First-principles data

crystal & space group & system & method & remark & lowest Xe ion impact energy that can deliver the threshold recoil for any residual damage [eV] & electron beam energy threshold for any lasting displacement damage [keV] \\
\hline
MgO (magnesium oxide) & Fm-3m & O recoil, PKA bonded to 6 Mg, 184-atom supercell, T = 0 K, recoil about 3° off [100] and 3° from the direction to a bonded neighbor, impact parameter 0.1 Å with the Mg atom 2.1 Å ahead & r²SCAN molecular dynamics & this method missed its lab check in oxides; from the kinematics of one head-on collision with a free atom & 263 & 500 \\
HfO2 (hafnium oxide) & - & O recoil, monoclinic baddeleyite structure, axes a < b < c, β = 99°, bonded to 4 Hf, 192-atom cell at 0 K, kicked along [-1 0.34 0.28], 20° from pointing at a bonded neighbour, on a line that passes 0.7 Å from the Hf atom 2.0 Å ahead & r²SCAN molecular dynamics & this method missed its lab check in oxides; the pseudopotentials are a few % off in the closest collision; from the kinematics of one head-on collision with a free atom & 73.3 & 177 \\
Si3N4 & - & N recoil, β-Si3N4 structure, PKA off the threefold axes with 3 Si neighbors, 182-atom supercell, 0 K, recoil direction [-0.03 -0.1 0.13 1], 60° from the direction to a bonded neighbor, impact parameter 0.3 Å with the Si atom 3.4 Å ahead & r²SCAN molecular dynamics & not checked against measurements; from the kinematics of one head-on collision with a free atom & 154 & 271 \\
ordered Si0.5Ge0.5 & F-43m & Si recoil, [-1 -0.72 0.65] recoil in a 144-atom cell at 0 K, 4-fold Ge coordination, launched 11° from the vector to a bonded neighbour, initial line of flight passing 0.5 Å from the Ge atom 2.4 Å ahead & r²SCAN molecular dynamics & not checked against measurements; from the kinematics of one head-on collision with a free atom & 33.9 & 209 \\
Si2N2O & - & O recoil, sinoite structure, c < b < a, PKA bonded to 2 Si, 200-atom supercell, 0 K, recoil away from a neighbor about 3° off their bond axis, 29° from the direction to a bonded neighbor, 99° from the c axis, impact parameter 0.5 Å with the N atom 2.7 Å ahead & r²SCAN molecular dynamics & this method missed its lab check in oxides; from the kinematics of one head-on collision with a free atom & 50.9 & 128 \\
SiC & F-43m & recoiling C atom, bonded to 4 Si, 184-atom cell at 0 K, kicked along [0.17 -1 0.01], 48° from pointing at a bonded neighbour, on a line that passes 0.7 Å from the C atom 4.3 Å ahead & r²SCAN molecular dynamics & not checked against measurements; from the kinematics of one head-on collision with a free atom & 64.1 & 98.4 \\
SiO2 & - & O recoil, α-quartz type, 2-fold Si coordination, 180 atoms per supercell, 0 K, knock-on about 3° off [0001], at 68° to the vector to a bonded atom, aimed 1.2 Å wide of the O atom 3.0 Å downrange & r²SCAN molecular dynamics & this method missed its lab check in oxides; from the kinematics of one head-on collision with a free atom & 35.4 & 91.7 \\
AlN & P63mc & recoiling Al atom, wurtzite structure, bonded to 4 N, 192-atom cell at 0 K, kicked about 3° off the line of one of its bonds, away from that neighbour, 67° from pointing at a bonded neighbour, 72° from the c axis, on a line that passes 1.3 Å from the Al atom 4.2 Å ahead & r²SCAN molecular dynamics & not checked against measurements; from the kinematics of one head-on collision with a free atom & 50.2 & 275 \\
WS2 (tungsten sulfide) & - & S recoil, 2H polytype, bonded to 3 W, 150-atom cell at 0 K, at r2SCAN+rVV10's lattice, kicked about 3° off the line of one of its bonds, towards that neighbour, 3° from pointing at a bonded neighbour, 47° from the c axis, on a line that passes 0.1 Å from the W atom 2.4 Å ahead & r²SCAN molecular dynamics & not checked against measurements; from the kinematics of one head-on collision with a free atom & 26.0 & 200 \\
C & Fd-3m & C recoil, PKA bonded to 4 C, 184-atom supercell, T = 0 K, recoil about 3° off [110] and 37° from the direction to a bonded neighbor, impact parameter 0.1 Å with the C atom 2.5 Å ahead & r²SCAN molecular dynamics & not checked against measurements; from the kinematics of one head-on collision with a free atom & 192 & 258 \\
Al2O3 (aluminum oxide) & - & O recoil, corundum structure, PKA coordinated by 4 Al, 190-atom supercell, T = 0 K, recoil direction about 3° from [0001] and 49° from the direction to a bonded neighbor, impact parameter 0.3 Å with the O atom 4.3 Å ahead & r²SCAN molecular dynamics & this method missed its lab check in oxides; from the kinematics of one head-on collision with a free atom & 88.3 & 207 \\
Ge & Fd-3m & Ge recoil, [-1 -0.52 -0.09] recoil in a 144-atom cell at 0 K, 4-fold Ge coordination, launched 43° from the vector to a bonded neighbour, initial line of flight passing 1.2 Å from the Ge atom 3.8 Å ahead & r²SCAN molecular dynamics & not checked against measurements; from the kinematics of one head-on collision with a free atom & 17.9 & 392 \\